Calculated properties

Task: estimate the SCAN result for AgBiS2 [R-3m].
Answer: computed minimum direct band gap 1.370 eV

Q: What does Stillinger-Weber (force field) give for Hg₂STe [R3m, #160]?
A: The atomic volume is 29.0 Å³ per atom.